LaRhO3 [R-3c] was studied in r²SCAN, where its net spin moment equals 0.00 Bohr magnetons per atom.

SrBr2 [Pnma] was studied in r2SCAN+rVV10, where its net spin moment equals 0.00 Bohr magnetons per atom.

Y2GaTaO7 [Imma] was studied in r2SCAN+rVV10, where its net spin moment equals 0.00 Bohr magnetons per atom.

Within r²SCAN, Rh2GeSb [P21/c] is found to have a net spin moment of 0.00 Bohr magnetons per atom.

Within r2SCAN+rVV10, AlSbO4 [Cmmm] is found to have a net spin moment of 0.00 Bohr magnetons per atom.

Within vdW-DF-cx, NaGe2AsCl14 [P-31c] is found to have a net spin moment of 0.00 Bohr magnetons per atom.

WB3 [C2/m] was studied in r²SCAN, where its net spin moment equals 0.00 Bohr magnetons per atom.

Si2O(PO4)2 [R-3m] was studied in r²SCAN, where its net spin moment equals 0.00 Bohr magnetons per atom.

Within r2SCAN+rVV10, Ba2IrPtGa2 [P4mm] is found to have a net spin moment of 0.00 Bohr magnetons per atom.

Within PBE, AcPt3Ge2 [P6/mmm] is found to have a net spin moment of 0.00 Bohr magnetons per atom.

LuCoGa5 [P4/mmm] was studied in r²SCAN, where its net spin moment equals 0.00 Bohr magnetons per atom.

Li2Er8H8S9 [R-3m] was studied in PBEsol (remark: 4f moments left out), where its net spin moment equals 0.00 Bohr magnetons per atom.

Within r²SCAN, RbNaAg2H4 [I-4] is found to have a net spin moment of 0.00 Bohr magnetons per atom.

Within r²SCAN, Ba2MgSi2 [Cmcm] is found to have a net spin moment of 0.00 Bohr magnetons per atom.

Within r²SCAN, PdGe2Te3Se [R-3m] is found to have a net spin moment of 0.00 Bohr magnetons per atom.

SmSI [R-3m] was studied in rev-vdW-DF2 (remark: 4f moments left out), where its net spin moment equals 0.00 Bohr magnetons per atom.

Li2ThN2 [P-3m1] was studied in r²SCAN, where its net spin moment equals 0.00 Bohr magnetons per atom.

Within r²SCAN, LiLa2Rh2 [Immm] is found to have a net spin moment of 0.00 Bohr magnetons per atom.

LuSeCl [Pmmn] was studied in r2SCAN+rVV10, where its net spin moment equals 0.00 Bohr magnetons per atom.

Ac2Sn2O7 [Fd-3m] was studied in r²SCAN, where its net spin moment equals 0.00 Bohr magnetons per atom.

Rb2Pt2Sn [Immm] was studied in PBE, where its net spin moment equals 0.00 Bohr magnetons per atom.

NaZr4Se5 [R3m] was studied in r²SCAN, where its net spin moment equals 0.03 Bohr magnetons per atom.

Within r²SCAN, Cs2SiF6 [Fm-3m] is found to have a net spin moment of 0.00 Bohr magnetons per atom.

Within r²SCAN, Mg8Os3SnH18 [Pm-3m] is found to have a net spin moment of 0.00 Bohr magnetons per atom.

TmAgS2 [I41md] was studied in r²SCAN (remark: 4f moments left out), where its net spin moment equals 0.00 Bohr magnetons per atom.

ScZr2Po6 [P-31m] was studied in r2SCAN+rVV10, where its net spin moment equals 0.00 Bohr magnetons per atom.

Within PBE, CsPt2Zn [P6_3/mmc] is found to have a net spin moment of 0.00 Bohr magnetons per atom.

La4NiN [Cmcm] was studied in r²SCAN, where its net spin moment equals 0.00 Bohr magnetons per atom.

CdZnSnF6 [P-421m] was studied in r²SCAN, where its net spin moment equals 0.00 Bohr magnetons per atom.

Tl3GaS3 [P2_1/c] was studied in optB86b-vdW, where its net spin moment equals 0.00 Bohr magnetons per atom.

Y2Ru2Rh3B4 [Fmmm] was studied in r²SCAN, where its net spin moment equals 0.00 Bohr magnetons per atom.

Within PBE, NbPSe [Immm] is found to have a net spin moment of 0.00 Bohr magnetons per atom.